Ag1 Zr5 in P4/mmm, (101)-oriented surface, film 12.2 angstroms in thickness by r2SCAN -> surface energy γ 1.77 J/m2